SCAN+rVV10 predicts that Pb6SSe5 (No. 12) has an E_f of -0.57 eV per atom. r2SCAN+D3(BJ)-ATM predicts that ZrLiRbF6 (No. 149) has an E_f of -3.67 eV per atom. PET-OMat-S (machine-learned potential) gives BaCa2Br6 (P-31m) an E_f of -2.24 eV per atom. r2SCAN meta-GGA predicts that Ga5N3P2 (No. 160) has an E_f of -0.33 eV per atom. r2SCAN meta-GGA gives Al3Co4Ge (No. 123) an E_f of -0.40 eV per atom. GGA-PBEsol predicts that Y4AsTe3 (Cmmm) has an E_f of -1.47 eV per atom. GGA-PBEsol gives RbCdAlBr6 (P312) an E_f of -1.31 eV per atom. GGA-PBEsol gives Au2Sn3In (P-6m2) an E_f of -0.05 eV per atom. DFT-LDA gives Ag2BaSiSe2Te2 (No. 5) an E_f of -0.61 eV per atom. PET-OMat-S (machine-learned potential) predicts that In3AlAs2P2 (P3m1) has an E_f of -0.28 eV per atom. optB86b-vdW gives Ta3NaLi2O9 (No. 164) (remark: doubtful: it includes the strain energy of another functional's geometry) an E_f of -2.78 eV per atom. r2SCAN+D4 gives ZnPSe2S (P-1) an E_f of -0.45 eV per atom.